Calculated properties

## TiWO$_4$ (space group P2$_1$), V$_{O}^{0}$ (site 4 of 4), supercell size: 24 atoms, reference: pure elements
r²SCAN+rVV10 results
formation energy: 5.20 eV

## NbAg$_2$LiSe$_4$ (space group P$\bar{4}$2m), V$_{Nb}^{0}$, supercell size: 32 atoms, reference: pure elements
DFT-PBEsol results
remark: doubtful
formation energy: 5.19 eV

## Ni$_3$TiSi$_4$ (space group Pm), Ti$_{i}^{0}$, supercell size: 32 atoms, reference: pure elements
DFT-r2SCAN results
remark: doubtful: a label or description may not fit the structure that was computed
formation energy: -0.75 eV

## Al$_2$Ga$_2$P$_3$Sb (space group P3m1), Al$_{Sb}^{0}$, supercell size: 32 atoms, reference: pure elements
r²SCAN+D4 results
remark: doubtful
formation energy: 0.98 eV

## MgCsBr3 (space group P6_3/mmc, hexagonal), neutral Mg-site vacancy, pure-element reservoirs, 30-atom supercell
DFT-r2SCAN results
formation energy: 7.13 eV

## InPd$_3$Sr$_2$Ge$_4$ (space group P$\bar{4}$m2), V$_{Sr}^{0}$, supercell size: 30 atoms, reference: pure elements
DFT-HSE06 results
remark: doubtful: it includes the strain energy of another functional's geometry
formation energy: 3.73 eV

## HfInCuSe$_4$ (space group Imma), V$_{In}^{0}$, supercell size: 28 atoms, reference: pure elements
DFT (LDA) results
remark: doubtful: it includes the strain energy of another functional's geometry
formation energy: 3.01 eV

## Ba2ThCu2S5 (space group C2/m), neutral sulfur monovacancy (site 3 of 3), pure-element reservoirs, 30-atom supercell
DFT-PBEsol results
formation energy: 4.20 eV